Simulation summary

With r²SCAN ΔSCF, we obtain for a Zn atom (with a share of the trapped electrons; neighbours O at 2.05, 2.05 and 2.09 Å; nearest metal Ga at 2.54 Å; 2.11 Å from the defect) at an O vacancy holding one H (charge -1; as H on metal; the missing O was bonded to 2 Ga and 2 Zn; nearest metals Ga at 1.8 Å, Zn at 2.1 Å, Zn at 2.1 Å, Ga at 2.4 Å and Ga at 3.3 Å) in amorphous ternary oxide containing gallium and zinc in a mole ratio of 2 to 1 (remark: not checked against measurements; a learned potential made the glass; metals trap two of the electrons; includes a lasting rearrangement of the glass; without the cell's charged background, about 0.2 eV higher per unit of positive charge) a core-level Zn 2p binding-energy shift (relative to its element's mean in the defect-free film) of 0.01 eV.
Calculations on a Zn atom (with a share of the trapped electrons; neighbours O at 1.94 and 1.98 Å; nearest metal Ga at 2.43 Å; 1.22 Å from the defect) at an O vacancy with one H 3.9 Å away (charge -1; as H on metal; the missing O was bonded to 2 Ga and 1 Zn; the metals nearest to the vacant site are Zn at 1.2 Å, Ga at 1.8 Å, Ga at 2.2 Å, Zn at 3.1 Å and Zn at 3.6 Å) in non-crystalline In–Ga–Zn oxide with [In]:[Ga]:[Zn] = 1:3:2 with HSE06 ΔSCF on r²SCAN geometries (remark: not checked against measurements; a learned potential made the glass; metals trap two of the electrons, and in HSE06 such forms are almost never as stable as charge +1; includes a lasting rearrangement of the glass; without the cell's charged background, about 0.2 eV higher per unit of positive charge) yield a core-level Zn 2p binding-energy shift (relative to its element's mean in the defect-free film) of 0.35 eV.